HSE06 gives V2Ru in P-3m1 an elastic constant C33 of 391.0 GPa, an elastic constant C44 of 157.7 GPa, a Poisson's ratio (Hill average) of 0.305, a longitudinal speed of sound in a polycrystal of 7.053 km/s, a transverse speed of sound in a polycrystal of 3.733 km/s and an elastic Debye temperature of 528.6 K.

r²SCAN+D4 predicts that tetragonal Cs2SI4 in I4/mmm, no. 139 has a mean electron mass of 0.59 m_e.

LAK predicts that rhombohedral BaBiO3 in R-3 (remark: doubtful: the cell's symmetry or starting geometry may have kept it from a lower structure) has a calculated smallest direct gap of 1.435 eV.

PBEsol predicts that cubic PbHg3Se4 in P-43m, no. 215 has an energy of formation of -0.2 eV/atom.

AM05 gives BaAg2SiSe4 in I-42m a volume of 26 Å³/atom.

r²SCAN gives trigonal Zn3BeSSe3 in P3m1, no. 156 a density of 4.785 g/cm³, a mean distance to the nearest neighbour of 2.329 Å, a lattice constant a of 3.861 Å, a lattice constant c of 12.74 Å and a mean distance from the Be site to its 4 nearest neighbours of 2.308 Å.

BEEF-vdW gives tetragonal Pt3SrP in I4mm, no. 107 (in the unit cell of CaPt3P) a density of states within about 0.2 eV of the Fermi level of 0.671 states/eV per atom.

r²SCAN gives orthorhombic MnMg4Se2Te3 in Imm2, no. 44 (remark: not the ground state) a mean electron mass of 1.94 m_e.

HSE06+D3(BJ) gives hexagonal TaMoSe4 in P-6m2, no. 187 a bulk modulus of 65 GPa.

r²SCAN predicts that trigonal NaGeAs in P3m1, no. 156 has a mean electron mass of 0.24 m_e.

PET-OMat-S (machine-learned potential) predicts that trigonal Zn2HgCdSe4 in P3m1, no. 156 has a lowest optical phonon at the zone centre (negative if imaginary) of 23.75 cm⁻¹.

HISS+SOC predicts that rhombohedral Be2HgS2Se in R3m, no. 160 has an elastic constant C13 of 46.21 GPa, an elastic constant C33 of 206.8 GPa, an elastic constant C44 of 36.41 GPa, a Poisson's ratio (Hill average) of 0.278, a longitudinal speed of sound in a polycrystal of 4.898 km/s and a transverse speed of sound in a polycrystal of 2.714 km/s.

Experiment gives InSe (R3m) a highest zone-centre phonon of 225 cm⁻¹ (γ (3R), single crystal, A1 nonpolar mode, Raman scattering). rev-vdW-DF2 gives gamma-InSe (remark: without LO-TO splitting) a top optical phonon of 217 cm-1.

PET-MAD-S 1.6 (machine-learned potential) predicts that tetragonal AuLaN in P4/nmm, no. 129 has a bulk modulus of 115 GPa.

PBEsol gives orthorhombic Na4CsCl5 in Immm, no. 71 (remark: without LO-TO splitting) a top optical phonon of 224 cm-1.

PBEsol gives tetragonal Pt2Nb in I4/mmm, no. 139 a bulk modulus of 265 GPa.

HSE06 predicts that rock-salt TiC (+1% [111] uniaxial strain) has a calculated band gap of 0.0 eV.

N12 gives Cs2Mg2AsSb in P4mm (remark: doubtful) a static permittivity of 13.

HSEsol gives monoclinic AuNaS3 in C2/c, no. 15 a mean electron mass of 0.49 m_e.

rVV10 gives monoclinic Ga4TeSe2S in Pm, no. 6 an energy of formation of -0.5 eV/atom.

SCAN gives rhombohedral SnZnBr6 in R-3, no. 148 (remark: doubtful: it includes the strain energy of another functional's geometry) an energy of formation of -0.8 eV/atom.

r²SCAN+D3(BJ) predicts that 2H-SnS2 (+1.6% biaxial strain parallel to (10-10)) has an energy relative to the unstrained cell of 2.937 meV/atom and a mean in-plane stress, positive in tension of 1.230 GPa.

r²SCAN gives AlSF in P4/nmm a density of 3.129 g/cm³, a mean distance to the nearest neighbour of 2.260 Å, a lattice constant a of 3.209 Å, a lattice constant c of 8.042 Å and a mean distance from the Al site to its 4 nearest neighbours of 2.146 Å.

SevenNet-0 (machine-learned potential) gives tetragonal Sc4AsS4 in I4/m, no. 87 a lowest optical phonon at the zone centre (negative if imaginary) of 84.84 cm⁻¹.

r²SCAN predicts that orthorhombic Ir4EuSrGe4 in Cmmm, no. 65 has a net moment of 0.7 μB/atom.

PBEsol predicts that tetragonal InBN2 in I-42d, no. 122 has a lowest optical phonon at the zone centre (negative if imaginary) of 179.9 cm⁻¹, a mean electronic relative permittivity of 7.040 and a long-wavelength refractive index (mean over directions) of 2.653.

rVV10 predicts that monoclinic AuPS2 in Cm, no. 8 (+2.4% [001] uniaxial strain) (remark: without LO-TO splitting) has a top optical phonon of 623 cm-1.

r²SCAN gives TaPdS2 in P-6m2 a resistivity times mean free path, ρλ (in the basal plane) of 16.68 10⁻¹⁶ Ω m² and a resistivity times mean free path, ρλ (along c) of 19.38 10⁻¹⁶ Ω m².

rVV10 predicts that trigonal SnZr2S2Se4 in P3m1, no. 156 (-2.4% [11-20] uniaxial strain) has a lowest optical phonon at the zone centre (negative if imaginary) of 21.19 cm⁻¹.

PET-OMat-S (machine-learned potential) predicts that trigonal Hg3STe2 in P3m1, no. 156 has a volume of 34 Å³/atom.

B1WC predicts that HgInI in F-43m has a calculated band gap of 2.3 eV.

HISS predicts that orthorhombic Mg3PbSeTe3 in Pmm2, no. 25 has a calculated band gap of 2.0 eV.